DFT results

Formula & Case & Functional & Remark & Width of a shear domain wall (Frenkel-Kontorova model) [nm] \\
\hline
parallel GaS bilayer along the AbbA BccB → AbbA CaaC sliding path & under a vertical pressure of 1 GPa, sites lettered from the bottom, anions in capitals & rev-vdW-DF2 & the same calculation in r2SCAN+rVV10 missed its lab check & 3.43 \\
bilayer of H-MoSTe (S-Mo-Te from the bottom) on H-MoSTe (Te-Mo-S from the bottom) sliding from AbA BcB to AbA CaC stacking & sites lettered from the bottom, anions in capitals & optB86b-vdW & the same calculation in r2SCAN+rVV10 missed its lab check; sensitive to the choice of valence shells & 3.65 \\